We ran GAM on AuAg4Sn (space group C2/m) and found that its calculated electronic band gap is 0.00 eV.
We ran GW (G₀W₀@HSE06) on CdCaAsH (space group P6<sub>3</sub>mc) (on the lattice of CaCdPH) and found that its calculated electronic band gap is 2.20 eV.
We ran WC on GaBa<sub>2</sub> (space group I4/mmm) and found that its calculated electronic band gap is 0.00 eV.
We ran AM05 on ordered NbAs<sub>0.5</sub>P<sub>0.5</sub> (space group Pmc2<sub>1</sub>) and found that its calculated electronic band gap is 0.00 eV.
We ran SCAN on SrNaSb (space group F-43m) and found that its calculated electronic band gap is 1.97 eV.
We ran HSE06 on InPdZrLi (space group F-43m) and found that its calculated electronic band gap is 0.83 eV.
When Hg<sub>2</sub>LiBSe<sub>4</sub> (space group I-4) (+3% biaxial strain in the (001) plane) is calculated with HSE06, the calculated electronic band gap is 1.31 eV.
When VTa<sub>5</sub> (space group Cmmm) (+2.25% biaxial strain in the (010) plane) is calculated with HISS, the calculated electronic band gap is 0.00 eV.
We ran r²SCAN on PtV<sub>3</sub>N (space group Pm-3m) and found that its calculated electronic band gap is 0.00 eV.
When CoMo<sub>2</sub>Nb<sub>3</sub> (space group P4/mmm) is calculated with r²SCAN, the calculated electronic band gap is 0.00 eV.
When SnLi<sub>2</sub>Rb<sub>2</sub>O<sub>4</sub> (space group C2/m) is calculated with SCAN, the calculated electronic band gap is 3.25 eV.
We ran M05 on TiNa<sub>2</sub>TeO<sub>6</sub> (space group R3) (-1.6% biaxial strain in the (0001) plane) and found that its calculated electronic band gap is 5.66 eV.
When CoGaSn (space group F-43m) is calculated with HSE06, the calculated electronic band gap is 0.00 eV.
We ran HSE06 on RhCu4Al3 (space group P3m1) and found that its calculated electronic band gap is 0.00 eV.
When Ti<sub>2</sub>TaS<sub>5</sub>Se (space group P3m1) is calculated with HSE06+D3(BJ), the calculated electronic band gap is 0.00 eV.
We ran PBEsol on In<sub>8</sub>AuAg<sub>3</sub> (space group Pm-3m) and found that its calculated electronic band gap is 0.00 eV.
When AgHS (space group Aem2) (-0.75% biaxial strain in the (100) plane) is calculated with LDA (remark: doubtful: it relaxed to a cell whose proportions differ from the given one's by over 8%), the calculated electronic band gap is 1.71 eV.
When SrBi2HfO6 (space group R3) is calculated with TASK, the calculated electronic band gap is 4.55 eV.
We ran HSE06 on CaCN2 (space group P63/mmc) and found that its calculated electronic band gap is 4.81 eV.
We ran MS1 on B1 ScSe and found that its calculated electronic band gap is 0.00 eV.
When CaSrRbO<sub>6</sub>I (space group R3) is calculated with PBEsol0, the calculated electronic band gap is 5.53 eV.
When ordered Ta<sub>0.5</sub>Nb<sub>0.5</sub>As<sub>0.5</sub>P<sub>0.5</sub> (space group Pmm2) (-2% biaxial strain in the (001) plane) is calculated with HSE12s, the calculated electronic band gap is 0.00 eV.
When MgBa<sub>2</sub>S<sub>2</sub>Br<sub>2</sub> (space group I4/mmm) is calculated with WC, the calculated electronic band gap is 2.38 eV.
We ran AM05 on MnCaS<sub>2</sub>O<sub>8</sub> (space group C2/m) (on the lattice of CaCoS2O8) and found that its calculated electronic band gap is 2.20 eV.